Computed values

compound & case & theory & remark & result \\
\hline
aluminum nitride (AlN) & Zr atom occupying an Al lattice site next to the N vacancy, charge +1, spin 1/2, about Cs symmetry, nucleus: Al with 3 N at 1.86 to 1.90 Å, 2.91 Å from the atom with the most spin & DD-PBE0 on HSE06 geometries & - & quadrupole coupling eQVzz/h of ²⁷Al 11.8 MHz; net spin on the atom (in its Voronoi cell) 0.144 electrons \\
In-Ga-Zn oxide (amorphous, 2:1:1 metal atomic ratio) & O atom (neighbours Zn at 1.98 Å (which has 5 O), In at 2.07 Å (6 O), In at 2.15 Å (7 O), In at 2.28 Å (6 O)), defect-free, melt-quenched sample 8, broadened by 1 eV, energy scale aligned to the experimental peak of ZnO & LAK with a full core hole on r²SCAN geometries & not checked against measurements; a learned potential made the glass & peak cross-section of the O K-edge absorption (1st of 2 peaks) 1.15 Mb; peak cross-section of the O K-edge absorption (2nd of 2 peaks) 0.79 Mb \\
an O vacancy near the interface of Al2O3/SiO2 on Si(001) & 2.2 Å into the amorphous SiO2 from interface 3, the second interface of SiO2 with Al2O3, at a site bonded to 1 Al + 1 Si & r2SCAN & one site in one model; shallow levels aren't counted & stable charge across the gap of Si 0.00 e \\
In-Ga-Zn oxide (amorphous, 4:1:1 metal atomic ratio) & O atom (bonded to 4 In; to 3 In without the defect; 3.51 Å from the defect) at an O vacancy (charge 0; the missing O was bonded to 3 In; nearest metals In at 1.5 Å, In at 2.3 Å, In at 2.8 Å, In at 3.8 Å and In at 3.9 Å) & r2SCAN & not checked against measurements; a learned potential made the glass; includes a lasting rearrangement of the glass; with the core hole its sign may differ & initial-state O 1s binding-energy shift (relative to its element's mean in the defect-free film) 0.06 eV; initial-state O 1s binding-energy shift (relative to the same atom without the defect) 0.32 eV \\